According to DFT-r2SCAN, an O atom (bonded to 3 Ga; 2.77 Å from the defect) at interstitial H (charge +1; as a hydroxyl; nearest metals Ga at 2.2 Å, Ga at 2.4 Å, Ga at 2.5 Å, In at 2.9 Å and Ga at 3.3 Å) in a-InGaO (In:Ga = 1:2) (remark: not checked against measurements; a learned potential made the glass; without the cell's charged background, about 0.2 eV higher per unit of positive charge; with the core hole its sign may differ) has an initial-state contribution to the O 1s binding energy shift from the average over O atoms in the defect-free film of 0.51 eV and an initial-state O 1s core-level binding energy shift relative to the same atom in the defect-free structure of 0.27 eV. At the RPBE//rev-vdW-DF2 level, Rh(C2H4)2Cp adsorbed on Rh(211) precovered with 7.9 NH per nm² (A = 1.78 nm²) (remark: the same calculation in rev-vdW-DF2 missed its lab check on clean surfaces) shows a formation energy (against Rh(C2H4)2Cp(g)) of 0.30 eV. At the r2SCAN+rVV10 level, the reaction O-H* + AlEt3 → O-AlEt2* + C2H6 (first ligand exchange) on hydroxylated monoclinic ZrO2(-111), with 4.5 bridging OH per nm² (1.33 nm² cell) (remark: includes a rearrangement of the surface) shows a ZPE correction to E_ads (before reaction) of 0.03 eV. At the harmonic transition-state theory on RPBE//rev-vdW-DF2 level, the reaction Ir(C2H4)2(acac)* → Ir(CH3C(O)CC(CH3)O)(C2H4)2* + H* on Ir(211) precovered with 1.6 acac per nm² (1.82 nm² cell, acac: acetylacetonate) (remark: the layer has a lower arrangement that the search missed; the layer rearranges into a higher form than its reference, and a lower one may exist; the search may have missed a lower arrangement of the layer; may be too fast, as any rise to the separated fragments isn't counted; the reactant is unbound in this method, so this means little) shows a log10(kf/s⁻¹) at 200 °C of -0.5, a log10(kf/s⁻¹) at 300 °C of 1.6 and a log10(kf/s⁻¹) at 400 °C of 3.2. At the RPBE on r2SCAN geometries level, vacancy-assisted lithium migration in cubic ScAl (Pm-3m, no. 221) (substitutional on the Al site, paired with V_Al) (remark: not checked against measurements) shows an Eb(solute–vacancy), with Eb > 0 for attraction of -0.06 eV. According to BEEF-vdW on rev-vdW-DF2 geometries, an ordered monolayer of the carboxylic acid C9H18O2 (R-COOH → RCOO* + H*, R = octyl, H* on a surface anion) on uncovered (0001) surface of the hexagonal phase of La₂O₃ (Γ = 3.74 molecules nm⁻², 2/cell) (remark: not checked against measurements; includes a rearrangement of the surface) has a reaction energy per molecule relative to the uncoated surface and gas-phase molecules (negative = favorable) of -2.00 eV. At the LAK with a full core hole on r2SCAN geometries level, an O atom (neighbours Zn at 1.87 Å (which has 4 O), Ga at 1.90 Å (3 O), In at 2.04 Å (5 O); 3.27 Å from the defect) at an O vacancy (charge 0; the missing O was bonded to 2 Ga and 1 Zn; nearest metals Zn at 1.6 Å, Ga at 1.7 Å, Ga at 2.3 Å, Ga at 2.8 Å and Zn at 3.7 Å) in a-In–Ga–Zn–O with cation ratio In:Ga:Zn = 1:2:1 (broadening = 1 eV, energy calibrated to expt. ZnO peak) (remark: not checked against measurements; a learned potential made the glass) shows an O K-edge absorption intensity at the top of peak 1 of 3 (as a cross section) of 0.90 Mb, an O K-edge XAS intensity at the top of peak 2 of 3 (as a cross section) of 0.77 Mb and an O K-edge absorption cross section at the 3rd of 3 peaks of 0.43 Mb. According to r2SCAN+rVV10, the reaction O-H* + O-Ge(OH)3* → (O)2Ge(OH)2* + H2O (condensation; following O-H* + GeCl4 → O-GeCl3* + HCl and then O-GeCl3* + H2O → O-GeCl2(OH)* + HCl and then O-GeCl2(OH)* + H2O → O-GeCl(OH)2* + HCl and then O-GeCl(OH)2* + H2O → O-Ge(OH)3* + HCl; the grafted Ge is bonded to one O of the surface) on amorphous SiO₂ with 4.1 × 10¹⁴ OH groups/cm² (simulation cell of area 1.45 nm²) (remark: one patch of a glass that a learned potential made) has a highest occupied level of the slab relative to the vacuum level before the reaction of -8.03 eV, a lowest unoccupied energy level of the starting slab with respect to vacuum of -2.19 eV and an out-of-plane dipole moment change per cell from the starting surface to the transition state (outward positive) of 0.37 e Å. At the r2SCAN+rVV10 level, a neutral C atom on As's site in clean GaAs(110) surface under +3.0% in-plane strain (surface supercell of 1.44 nm²) shows an average length of the bonds to the host lattice formed by carbon in the topmost atomic plane of 2.00 Å, a mean C–host bond length with C one atomic layer below the topmost layer of 2.05 Å, an average carbon–host bond length (carbon in the third atomic layer) of 2.06 Å, a mean length of the C atom's bonds to the host in the fourth atomic layer of 2.06 Å and a d_avg of the C–host bonds with C in atomic layer 6 of 2.06 Å. At the PBEsol on r2SCAN geometries level, vacancy-assisted sodium migration in cubic AuAl₂ (Fm-3m, no. 225) (substitutional on the Al site, paired with V_Al) (remark: not checked against measurements) shows an Eb(solute–vacancy), with Eb > 0 for attraction of 0.28 eV. According to PBEsol on r2SCAN geometries, amorphous Zn₂SiO₄ with one added Ir atom (charge state q = +2, electron chemical potential at midgap, average over the cells' most stable sites) (remark: not checked against measurements; a learned potential made the glass) has a solution energy with bulk iridium as the reference state of 2.12 eV and a solution energy relative to a free Ir atom of -6.25 eV. At the DFT-r2SCAN level, the point defect Cd_Si in Si (spin-polarized, total moment 2 μB at charge state 0 and 1 μB at charge state -1) (remark: the spin is unsure; this method missed its lab check) shows a (-/0) charge transition level above the VBM of 0.34 eV and a (-/0) charge transition level below the CBM of 0.43 eV. Experiment gives Si (Fd-3m) a defect level above the valence band of 0.55 eV (for Cd, acceptor) and a defect level below the conduction band of 0.45 eV (for Cd, acceptor). According to optB88-vdW//rev-vdW-DF2, SiH₃CH₃* → CH₃* + SiH₃* on Si/Mo₃Si(110) (Si-terminated substrate, 8.9 added Si/nm²) (A = 1.35 nm²) (remark: the same calculation in rev-vdW-DF2 missed its lab check on clean surfaces' barriers; the surface itself rearranges; it binds differently on the clean surface) has a transition-state energy relative to that on the clean surface, both referenced to the gas phase of 1.37 eV. According to r2SCAN+rVV10, the point defect Crᵢ in ZnTe (remark: the guest may have taken a host atom's site) has a nearest-neighbour Cr–Zn distance, charge state -1 of 2.57 Å. At the DFT-r2SCAN level, Ge on Si's site next to P on Si's site in 4H-SiC (P63mc) (4H polytype, charge +1, on the Si site with 4 C at 1.89 to 1.90 Å and the Si site with 4 C at 1.88 to 1.89 Å) shows a q_Bader(C) for one atom 1.1 Å from the defect center of -2.26 e, a mean Bader charge on 2 C atoms at 2.4 Å from the defect centre of -2.50 e, a mean Bader charge on 2 C atoms at 2.5 Å from the defect centre of -2.46 e, a mean Bader charge on 2 Si atoms at 2.7 Å from the defect centre of 2.78 e, a q_Bader(C) for one atom 3.2 Å from the defect center of -2.52 e and a q_Bader(C) for one atom 3.3 Å from the defect center of -2.45 e. At the HISS level, extra N atom at an interstitial site near the SiO₂/Si₃N₄ interface (1.2 Å from interface 1 in a-SiO₂, bonded to 1 N for q = +3 and to 3 Si for q = -3) (remark: one site in one model; includes a wider rearrangement of the stack; the defect moves or rebonds away from this site; not converged with the cell's size; its depth differs with its charge; the same calculation in HSE06 missed its lab check) shows a defect effective U parameter centered on charge state -2 of -1.99 eV.